First-principles data

Calculations on Lu/Ta co-substituted Pca2₁ Hf0.5Zr0.5O2 (Lu on 6.25% of cation sites, Ta on 6.25% of cation sites) (stress-free, one quasi-random Hf14Zr14Lu2Ta2O64 cell, uniform polarization reversal with oxygen crossing the cation planes, through Pbcm) with DFT-PBEsol (remark: the same calculation in r2SCAN+rVV10 missed its lab check; real films switch at far lower fields) yield an Ec,int from the path's maximum slope, forward direction of 16.7 MV/cm and a backward-switching intrinsic Ec, from the steepest gradient of the energy–polarization path of 16.7 MV/cm.
With DFT-PBEsol, we obtain for polar orthorhombic (Pca21) ZrO2 with Sb on 18.8% of the cation sites and compensating vacancies on 4.69% of the O sites (stress-free, one quasi-random Zr26Sb6O61 cell, uniform polarization reversal with oxygen crossing the cation planes, through Pbcm) (remark: the same calculation in r2SCAN+rVV10 missed its lab check; real films switch at far lower fields) an Ec,int from the path's maximum slope, forward direction of 16.9 MV/cm and a backward-switching intrinsic Ec, from the steepest gradient of the energy–polarization path of 10.5 MV/cm.
Calculations on vacancy-compensated Gd-doped Pca2₁ ZrO2, Gd on 6.25% of cation sites and vacancies on 1.56% of O sites (stress-free, one quasi-random Zr30Gd2O63 cell, uniform polarization reversal through the tetragonal structure) with DFT-PBEsol (remark: the same calculation in r2SCAN+rVV10 missed its lab check; real films switch at far lower fields) yield an Ec,int from the path's maximum slope, forward direction of 6.8 MV/cm and a backward-switching intrinsic Ec, from the steepest gradient of the energy–polarization path of 5.3 MV/cm.
Calculations on polar orthorhombic HfO2 with Ti substituting for 6.25% of the cations ((001) film at -3% biaxial strain, one quasi-random Hf30Ti2O64 cell, uniform polarization reversal through the tetragonal structure) with r²SCAN+rVV10 (remark: this method missed its lab check; the tetragonal structure is no minimum here, so the path may pass by others; real films switch at far lower fields) yield an Ec,int from the path's maximum slope, forward direction of 21.9 MV/cm and a backward-switching intrinsic Ec, from the steepest gradient of the energy–polarization path of 22.1 MV/cm.